Simulation summary

r2SCAN+rVV10 gives hexagonal titanium copper nitride (Ti2CuN) (space group P6_3/mmc) a density of 5.86 g/cm³, an energy above competing phases of 113 meV/atom, a cohesive energy of 5.71 eV/atom and a states at Fermi level of 0.42 per eV per atom.
derived from diffusion Monte Carlo on cohesion (with LDA's fixed nodes, against r2SCAN+rVV10) predicts that rhombohedral selenium (Se) (space group R-3) has a lowering of the cohesive energy by diffusion Monte Carlo of 0.23 eV per atom.
In experiments on LiH4BO4 (Pbca), the formation enthalpy is -1627.5 kJ/mol. r2SCAN+rVV10 gives tetragonal lithium metaborate dihydrate (LiH4BO4) (space group I-4) a formation energy of -1.7 eV/atom.
r2SCAN+rVV10 gives hexagonal rubidium gold telluride (RbAuTe) (space group P6_3/mmc) a density of 6.92 g/cm³, an energy above competing phases of -48 meV/atom, a cohesive energy of 3.12 eV/atom and a states at Fermi level of 0.02 per eV per atom.
DFT (r2SCAN) predicts that rhombohedral Ba2Mg(BO3)2 (space group R-3m) has a density of 5.05 g/cm³, an energy above competing phases of -41 meV/atom and a cohesive energy of 6.22 eV/atom.
DFT (r2SCAN) predicts that tetragonal zirconium nickel silicide (ZrNi2Si2) (space group I4/mmm) has a formation energy of -0.8 eV/atom.
r2SCAN+rVV10 gives orthorhombic Cs4FeS2I2 (space group Cmmm) a volume of 41 Å³/atom.
HSEsol predicts that monoclinic ordered Sr0.25Ca0.75S (space group C2/m) has a net magnetic moment of 0.0 μB/atom.
PBEsol+DMFT at 600 K gives BaMnO4 (space group P212121) (double counting: following, kelvin: 600) a magnetic ions' share of the states at the poorer edge of that gap of 0.0 %.
PBE+U predicts that cubic sodium manganese oxide (NaMn3O4) (space group Pm-3m) has a density of 4.74 g/cm³ and a states at Fermi level of 0.24 per eV per atom.
Experiment gives Pt3In (Pm-3m) a density of 18.33 g/cm³ (yixunite). DFT (r2SCAN) gives L12 Pt3In (space group Pm-3m) a density of 17.97 g/cm³, an energy above competing phases of -51 meV/atom, a cohesive energy of 5.29 eV/atom and a states at Fermi level of 0.78 per eV per atom.
DFT (r2SCAN) gives Os6GaB3 (space group P-6m2) a density of 17.43 g/cm³, an energy above competing phases of 60 meV/atom, a cohesive energy of 7.15 eV/atom and a states at Fermi level of 0.27 per eV per atom.
r2SCAN+U predicts that LiAgCrF6 (space group C2/c) has a volume of 12 Å³/atom.
DFT (r2SCAN) gives Mn2HgSb2 (space group I4/mmm) a net magnetic moment of 0.0 μB/atom.
DFT (r2SCAN) gives tetragonal europium rhenium boride (EuRe4B4) (space group P4_2/n) a density of 13.38 g/cm³, a cohesive energy of 6.68 eV/atom and a states at Fermi level of 0.60 per eV per atom.
DFT (r2SCAN) gives orthorhombic AgHCl3 (space group Pnma) a density of 3.23 g/cm³, a cohesive energy of 2.34 eV/atom and a states at Fermi level of 0.161 per eV per atom.